Cs2CaCdF6 (space group Fm-3m), (211) surface / r2SCAN / surface energy 0.64 J/m²
Li2HgTe2 (space group #43) / r2SCAN+rVV10 / shear modulus 13 GPa / Young's modulus 34 GPa